| crystal | space group | system | functional | remark | result |
|---|---|---|---|---|---|
| β-Si3N4(0001) slab terminated by 6.0 NH2 and 6.0 NH per square nanometer of surface | - | C atom (in C3NiO3; bonded to O and Ni; one of 3 alike) of the adsorbed product of the step Ni(CO)4 → Ni(CO)3* + CO, coverage 0.67 × 10¹⁴ cm⁻² | r²SCAN ΔSCF on r²SCAN+rVV10 geometries | not checked against measurements; the product may have lower forms | initial-state contribution to the C 1s core-level shift relative to C bonded to O and Ni in gaseous Ni(CO)4 -1.68 eV |
| the aqueous cleavage of the Mo-O bond of MoO2(OH)-OMoO2OH (a cluster model of MoO3) by H2O2 (keeping its O-O bond) | - | 3 further explicit waters, etchant at 1 mol/L, a path on which the metal first binds the new group | ωB97M-V/SMD//B3LYP-D4 | this method missed its lab check; the metal has fewer neighbors than in many solids, so may react far more easily than its film; the metal may hold too few waters; ωB97M-V's barriers on metals are below measured ones; forms with a further bridge, which can be much lower, were left out | gas-phase electronic contribution to ΔG‡ at 25 °C 54.7 kJ/mol; continuum solvation contribution to the Gibbs energy of activation at 25 °C 4.6 kJ/mol; zero-point correction to the Gibbs free energy barrier at 25 °C -6.4 kJ/mol; finite-temperature enthalpy correction to the Gibbs free energy barrier (without ZPVE) at 25 °C 3.0 kJ/mol; entropic contribution (−TΔS‡) to the Gibbs free energy of activation at 25 °C -7.8 kJ/mol |
| Nb2O5 with an amorphous structure | - | one Kr atom, at one cell's bottleneck, in a ring of 6 Nb and 6 O atoms, centred 2.06 Å from the nearest atom of the undisturbed glass, closest contact Kr to O 2.77 Å, at the transition state | r²SCAN+rVV10 | a learned potential made the glass; bonds of the glass change | harmonic vibrational frequency of the guest's highest mode with the glass atoms frozen 170 cm-1; 2nd highest harmonic frequency from the guest-only partial Hessian 150 cm-1 |
| wurtzite GaN | - | Li–Li complex (Li_Ga–Li_i), most stable configuration of each charge state | hybrid DFT (HSE06) | not checked against measurements | ε(0/-1) − E_VBM at ΔV/V = -1.5% (hydrostatic) 0.570 eV; ε(0/-1) − E_VBM at ΔV/V = +1.5% (hydrostatic) 0.636 eV; defect level E(0/-1) − Ev, (001) biaxial strain of -2% 0.445 eV; defect level E(0/-1) − Ev, (001) biaxial strain of +2% 0.604 eV; (0/-1) charge transition level above the VBM at -1% strain under uniaxial stress along [100], most favorable defect orientation 0.539 eV; (0/-1) charge transition level above the VBM at +1% strain under uniaxial stress along [100], most favorable defect orientation 0.591 eV |
| freestanding ZrO2 membrane with (010) faces and 6 cation layers, derived from the polar oIII polymorph (Pca2_1) | - | polarization along the c axis, 2×1 cell, bare, 1 Zr replaced by Si per 54 Å² cell, dopants in the second cation layer | r²SCAN+rVV10 | not checked against measurements; the k-mesh can miss a band edge | IE (dopant-side face) 7.69 eV; ionisation energy of the far face 8.00 eV; E_vac − E_CBM at the surface near the dopants 3.72 eV; electron affinity (E_vac − EC), far face 4.02 eV; calculated Eg (counting any surface states) 3.98 eV |
| gaseous W(iPr)F5 | - | name: pentafluoro(isopropyl)tungsten | binary-encounter-Bethe (BEB) theory on G0W0 levels//ωB97X-D3(BJ) | not checked against measurements | total EI cross section (100 eV) 18.1 Å²; total EI cross section (200 eV) 15.8 Å²; total EI cross section (500 eV) 10.0 Å²; total EI cross section (1000 eV) 6.27 Å² |
| fluorine-terminated m-HfO2(-111) with a F surface density of 18.3 nm⁻² | - | reaction Hf(NH2)3* + F* → Hf vacancy + HfF(NH2)3(g) at a top Hf atom (originally bonded to 6 F; already out on the surface, 6.3 Å from its lattice site), restructured surface, 1.31 nm² supercell | ωB97M-V//r²SCAN+rVV10 | not checked against measurements; the surface has many rebuilt forms, and lower ones may exist; the surface is metastable, as it has a lower form | desorption energy (E_des) of the etch product 3.92 eV |
| m-ZrO2 | - | Sc–Ta complex (Sc_Zr–Ta_Zr), charge +1, spin 1/2, about C1 symmetry, nucleus: Sc with 7 O at 2.06 to 2.27 Å, part of the defect, 2.14 Å from the atom with the most spin | PBEsol on HSE06 geometries | - | spin-up minus spin-down electron count in the atom's Voronoi cell -0.011 electrons |
| SiH(CH3)3 + CH3SH → SiH(CH3)2(SCH3) + CH4 (gas-phase protonolysis) | - | - | transition-state theory with Eckart tunneling on CCSD(T)//ωB97X-D3(BJ) | the same calculation in ωB97M-V missed its lab check on rates | log10 k at 100 °C (high-pressure limit, k in cm³ molecule⁻¹ s⁻¹) -45.5; log10 k at 200 °C (high-pressure limit, k in cm³ molecule⁻¹ s⁻¹) -38.9; log10 k at 300 °C (high-pressure limit, k in cm³ molecule⁻¹ s⁻¹) -34.6; log10 k at 400 °C (high-pressure limit, k in cm³ molecule⁻¹ s⁻¹) -31.5 |
| hexagonal Ti | P6_3/mmc, #194 | S hopping between interstitial positions, in the (001) plane, along the fastest axis | RPBE + harmonic transition-state theory on rescaled r²SCAN geometries and vibrations | not checked against measurements | log₁₀ D (D in m²/s) at 100 °C -21.0; log₁₀ D (D in m²/s) at 400 °C -14.2; log₁₀ D (D in m²/s) at 800 °C -11.1; effective activation energy of diffusivity, −kB d(ln D)/d(1/T), at 400 °C 1.12 eV; log10 D0 (D0 in m²/s, T = 400 °C) -5.8 |
| reaction Ru(CH2CHCHCH2)(PhEt)(g) + 9 H2(g) → Ru(s) + 7/2 C2H4(g) + 5 CH4(g) | - | PhEt: ethylbenzene | ωB97M(2) with measured sublimation enthalpies | the same calculation in ωB97M-V missed its lab check | heat of reaction at 298 K (ΔH) -3.80 eV |
| lone bismuth adatom on suspended monolayer 1H-WS2 with one oxygen dopant replacing an S atom of the upper face | - | at the site where it settles coming from above | r²SCAN+rVV10 | - | Bader charge on the Bi atom 0.15 e; Hirshfeld magnetic moment of Bi 2.62 μ_B; total spin moment of the cell 3 μ_B; nearest-neighbour Bi–O distance 3.06 Å |
| fluorinated (110) surface of rutile SnO2, with terminal and bridging F at 4.7 and 4.7 nm⁻² respectively | - | etch step *SnF2 + HCl(g) → *SnF2-Cl + H (on 1 O) (HCl splitting its H-Cl bond), site Sn initially bonded to O at 2.02, 2.02, 2.03, 2.03 Å and F at 2.08, 2.08 Å, 1.29 nm² cell | RPBE//r²SCAN+rVV10 | not checked against measurements; may be too low, as electrons may enter the slab's coarsely sampled conduction band; sensitive to the slab's thickness | energy of adsorption before reaction (negative = favourable) 0.06 eV |
| monoclinic HfO2 | P21/c | Sc on Hf's site next to W on Hf's site, charge -1, spin 1, about C1 symmetry, nucleus: O with 3 Hf at 2.13 to 2.26 Å and 1 W at 2.16 Å, 2.16 Å from the atom with the most spin | r²SCAN on HSE06 geometries | in a test radical the isotropic part was over 25% off the all-electron value | isotropic hyperfine parameter a for ¹⁷O -3.19 MHz; A_dip(¹⁷O) (A∥ = A_iso + 2A_dip) -2.41 MHz |
| one Mo atom adsorbed on Cu(111) containing 25 at.% Mo in the topmost layer | - | - | transition-state theory on r²SCAN+rVV10 with PBEsol's prefactor | not checked against measurements; functionals disagree on its spin; the added element's arrangement is assumed; the prefactor is assumed, and may be tenfold off | surface exchange rate per path for the adatom at 25 °C 3.2 s⁻¹; surface exchange rate per path for the adatom at 100 °C 900 s⁻¹; surface exchange rate per path for the adatom at 250 °C 560000 s⁻¹; surface exchange rate per path for the adatom at 400 °C 2e+07 s⁻¹ |
| cubic diamond (C) | - | Be on a lattice site (Be_C), charge +1, spin 3/2, about Td symmetry, nucleus: C with 3 C at 1.51 Å and 1 Be at 1.70 Å, 1.7 Å from the atom with the most spin, mean of 4 alike | r²SCAN on HSE06 geometries | - | spin-up minus spin-down electron count in the atom's Voronoi cell 0.247 electrons |
| interstitial H near the interface of nitrided SiO2 on 4H-SiC(11-20) | - | 2.1 Å into the amorphous SiO2 from interface 1, bonded to 1 N at charge +1, bonded to 1 Si at charge -1 | TASK | one site in one model; its rebonding leaves an atom further out short of a bond; its depth differs with its charge; the same calculation in HSE06 missed its lab check | effective electron correlation energy, U_eff, of the defect in charge state 0 -1.50 eV |
| a-In-Ga-O (cation ratio In:Ga = 1:2) | - | O atom (bonded to 3 Ga at 1.85 to 1.93 Å), defect-free, melt-quenched sample 5 | DFT (r2SCAN) | such values missed their lab check; a learned potential made the glass | oxygen-17 quadrupolar coupling C_Q 4.19 MHz; asymmetry parameter η of the electric field gradient tensor 0.69 |
| amorphous In-Ga-Zn oxide (In:Ga:Zn = 2:1:3) | - | Ga atom (bonded to 4 O; 3.58 Å from the defect) at an O vacancy (charge 0; the missing O was bonded to 1 Ga and 3 Zn; nearest metals Ga at 1.6 Å, Zn at 1.7 Å, Zn at 1.9 Å, Zn at 2.4 Å and Zn at 3.4 Å) | DFT (r2SCAN) | such values missed their lab check; a learned potential made the glass | ⁷¹Ga quadrupole coupling C_Q (eQV_zz/h) 5.2 MHz; asymmetry parameter η of the electric field gradient tensor 0.08 |
| tetragonal SrTiO3(001) with SrO termination, initially bare, after uptake of 9.9 HF/nm² | - | removal of one surface atom as SrF2(g), 1.21 nm² surface cell | r²SCAN+rVV10 | not checked against measurements; a rebuilt layer, which a real surface needn't reach; an upper bound | minimum removal energy over the sites sampled, any ligands coming from the surface 4.65 eV |
| elementary step SiH2I2* → SiHI2* + H* on the Si termination of Mo3Si(110) at 8.9 nm⁻² Cl precoverage | - | surface cell area 1.35 nm² | r²SCAN+rVV10//rev-vdW-DF2 | the same calculation in rev-vdW-DF2 missed its lab check on clean surfaces' barriers; the barrier may be too high, as the path starts above the reactants' lowest state; the surface itself rearranges; the layer rearranges into a higher form than its reference, and a lower one may exist; it binds differently on the clean surface | ΔEa,app (covered − clean), with gas-phase reference states 4.09 eV |
| layered hexagonal (held flat) AlN with Sr on 4.17% of the cation sites and Ge on 4.17% of the cation sites | - | stress-free, one quasi-random Al44Sr2Ge2N48 cell | r²SCAN+rVV10 | not checked against measurements | unit-cell parameter a 3.327 Å; c-axis lattice parameter 4.224 Å |
| 2H-AlN | - | Be–H complex (Be_Al–H_i), charge 0, C3v symmetry, local vibrational mode: the only one, mainly a stretch of N-H | DFT (r2SCAN) | - | fraction of the mode's kinetic energy localized on the defect's H atom 0.94; mode kinetic energy fraction on N at 1.01 Å from the defect's H 0.06; polar angle θ of the displacement relative to c (defect H) 0 ° |
| self-trapped holes (a peroxide at charge +2) in amorphous In-Zn oxide (In:Zn = 5:1) | - | residing within a few Å of oxygen at the upper edge of the valence band, initially 2.16, 2.16, 2.25 and 2.49 Å from its bonded indium atoms | DD-PBE0 | a learned potential made the glass; not checked against measurements, and a related check on crystals missed; one site in one model | transition level ε(+2/0) measured down from the CBM 1.38 eV; transition level ε(+2/0) measured from the VBM 1.28 eV |
| gas-phase dissociative ionization e⁻ + NiH(iPr-amd) → Ni(iPr-amd) + H⁺ + 2 e⁻ | - | iPr-amd: N,N'-diisopropylacetamidinato | r²SCAN-D4//ωB97X-D3(BJ) | not checked against measurements | thermochemical threshold at 0 K 16.43 eV |
| (Sr, Ge)-codoped w-AlN with Sr on 12.5% and Ge on 12.5% of cation sites | - | zero stress, single Al36Sr6Ge6N48 SQS, homogeneous polarization switching via the nonpolar h-BN-like phase | DFT (r2SCAN) | the same calculation in r2SCAN+rVV10 missed its lab check; real films switch at far lower fields | theoretical intrinsic coercivity from the steepest slope of the polarization-reversal path, forward 43.5 MV/cm; theoretical intrinsic coercivity from the steepest slope of the polarization-reversal path, backward 39.8 MV/cm |
| α-cristobalite SiO2(101) with a single-silanol density of 4.9 nm⁻² | - | band of the Si-O stretch of OH bonded to Hf and Si (one mode per cell) at the reacting site after the step O-HfBr3* + NH3 → O-HfBr2(NH2)* + HBr (earlier: HfBr4 binds at O-H and loses Br as HBr), cell area 1.6 nm² | DFT-PBEsol | another conformer than in r2SCAN+rVV10; the product may have lower forms | average bond length for the stretching mode 1.682 Å |
| amorphous mixed oxide of indium, gallium and zinc in the atomic proportions 5:1:3 | - | O atom (bonded to 3 In and 1 Zn; 2.88 Å from the defect) at an O vacancy (charge 0; the missing O was bonded to 1 In, 1 Ga and 1 Zn; nearest metals Ga at 1.4 Å, Zn at 1.6 Å, In at 2.1 Å, Zn at 3.3 Å and Zn at 3.4 Å) | HSE06 on r²SCAN geometries | such values missed their lab check; a learned potential made the glass | oxygen-17 quadrupolar coupling C_Q 2.15 MHz |
| amorphous indium zinc oxide (In:Zn = 1:1 in atomic ratio) with interstitial chlorine | - | charge -1, as a chloride ion, with Cl bonded to Zn at 2.36 Å, Zn at 2.51 Å, Zn at 2.69 Å | DFT (r2SCAN) | a learned potential made the glass | maximum harmonic wavenumber ν̃_max of the defect atoms, host held fixed 237 cm-1; Bader charge on that Cl atom -0.69 e |
| SiBr3CH3* dissociating to SiBr3* + CH3* on Mo/Si-terminated tetragonal MoSi2 (110) | - | - | r²SCAN+rVV10//rev-vdW-DF2 | the same calculation in rev-vdW-DF2 missed its lab check | ETS − EIS, with the adsorbed reactant as initial state 1.85 eV; ETS relative to the gas-phase reactant -0.34 eV |
| gas-phase dissociative ionization e⁻ + Sb(NMe2) → Sb + NMe2⁺ (rearranged) + 2 e⁻ | - | - | PBE0-D3(BJ)//ωB97X-D3(BJ) | not checked against measurements; a ground state's spin is unsure | thermochemical threshold at 0 K 7.75 eV |
| HfSiO4 | I41/amd | vacancy of Hf next to interstitial H, charge -1 | DFT (r2SCAN) | such values missed their lab check | ΔEB(Si 2p) w.r.t. perfect bulk (initial-state approx., 1 atom, 2.8 Å from defect center) -0.82 eV; ΔEB(O 1s) w.r.t. perfect bulk (initial-state approx., 1 atom, 2.8 Å from defect center) -1.54 eV; ΔEB(O 1s) w.r.t. perfect bulk (initial-state approx., 1 atom, 2.9 Å from defect center) 2.30 eV; ΔEB(Si 2p) w.r.t. perfect bulk (initial-state approx., 1 atom, 3.0 Å from defect center) 0.02 eV; ΔEB(Si 2p) w.r.t. perfect bulk (initial-state approx., 1 atom, 3.3 Å from defect center) -0.11 eV; initial-state O 1s ΔBE referenced to the defect-free host (1 atom, distance to defect center 3.5 Å, algebraic minimum over 2 nonequivalent sites at that distance) -0.37 eV |